First-principles data

Formula & Symmetry & experiment & Method & Formation energy [eV/atom] \\
\hline
Tl$_{2}$Lu$_{3}$AsTe$_{4}$ & No. 166 & - & r2SCAN+rVV10 & -1.25 \\
CuMgNi$_{3}$O$_{5}$ & No. 5 & - & r2SCAN & -1.42 \\
Co2Ta9S6 & P-62m & - & r2SCAN & -0.83 \\
Tl$_{3}$InCl$_{6}$ & No. 14 & - & r2SCAN+rVV10 & -1.33 \\
KLaHf$_{2}$S$_{6}$ & No. 162 & - & r2SCAN & -1.92 \\
TlEuI3 & Cmcm & - & r2SCAN+rVV10 & -1.40 \\
Cs2Cu2TiTe4 & P42/mcm & - & PBE & -0.73 \\
CsCu$_{2}$Cl$_{3}$ & No. 63 & - & HSE06 & -1.17 \\
Nb$_{2}$NiOs$_{5}$ & No. 139 & - & r2SCAN & -0.10 \\
RbNaSe & No. 129 & - & r2SCAN+rVV10 & -1.31 \\
Li$_{4}$SbS$_{2}$Br$_{3}$ & No. 11 & - & r2SCAN & -1.33 \\
MnVO$_{4}$ & No. 30 & - & r2SCAN & -2.31 \\
Mn$_{4}$Co$_{8}$InGe$_{3}$ & No. 221 & - & r2SCAN & -0.19 \\
Sr$_{2}$LaSiCl$_{3}$ & No. 123 & - & r2SCAN & -1.96 \\
SrBrCl & No. 62 & - & r2SCAN+rVV10 & -2.64 \\
Ba$_{2}$BiNbO$_{6}$ & No. 148 & - & r2SCAN & -2.69 \\
Sr$_{2}$FeIrO$_{6}$ & No. 12 & - & PBE+U & -2.08 \\
TiV$_{2}$Ni$_{4}$Pd$_{3}$ & No. 8 & - & r2SCAN & -0.28 \\
UTaTe$_{8}$ & No. 124 & - & r2SCAN & -0.43 \\
TaNbBi2 & P4mm & - & PBE & 0.06 \\
La$_{2}$ScAlO$_{6}$ & No. 155 & - & r2SCAN & -3.69 \\
Co$_{2}$CrTaO$_{6}$ & No. 146 & - & r2SCAN+U & -2.22 \\
Co$_{5}$F$_{12}$ & No. 10 & - & r2SCAN+U & -2.20 \\
LiCeMgAu & No. 129 & - & r2SCAN & -0.35 \\
CdInCrS$_{4}$ & No. 74 & - & r2SCAN & -0.89 \\
Pa2NiAsP & P63/mmc & - & r2SCAN & -1.18 \\
GdBi$_{2}$O$_{4}$F & No. 166 & - & r2SCAN & -2.33 \\
AsSeI & C2 & - & r2SCAN+rVV10 & -0.18 \\
NaBi$_{3}$S$_{5}$ & No. 12 & - & PBE & -0.54 \\
hexagonal SrNiO3 & P63/mmc & - & r2SCAN+U & -1.85 \\
CuAuI4 & C2/c & - & HSE06 & -0.17 \\
SrCO3 & P21/m & SrCO3 (strontianite, Pnma): formation enthalpy = -1218 kJ/mol, or -2.525 eV/atom (298 K) & PBE & -2.28 \\